DFT results

Within r2SCAN, orthorhombic RbHfF5 [P212121] is found to have a magnetization M of 0.00 Bohr magnetons per atom.
tetragonal RaV2N4 [I4/mmm] (temperature: 300) was studied in r2SCAN, where its highest principal lattice thermal conductivity (LTC) at 300 K from an r2SCAN phonon BTE calculation equals 7.09 W/m-K, its minimum over directions of the r2SCAN lattice thermal conductivity (LTC) at 300 K equals 2.69 W/m-K, its maximum-to-minimum directional phonon thermal conductivity ratio at 300 K from the r²SCAN functional equals 2.6, its directionally averaged lattice thermal conductivity κl at 300 K for a monoisotopic composition (Peierls–Boltzmann equation, r2SCAN) equals 5.63 W/m-K, its mean relative phonon linewidth at 300 K (r2SCAN) equals 3.3 % and its off-diagonal fraction κOD/κL at 300 K (BTE, r2SCAN) equals 5 %.
Within a constant relaxation time in r²SCAN with spin-orbit coupling, TbAs [Fm-3m] is found to have a thermopower of the undoped material at 300 K of -7 μV/K, a S (n-type, 10²⁰ cm⁻³, 300 K, constant τ) of -9 μV/K and a S (p-type, 10²⁰ cm⁻³, 300 K, constant τ) of -6 μV/K.
rhombohedral RbP3Te2O12 [R-3c] was studied in r2SCAN, where its E_f equals -1.89 eV per atom.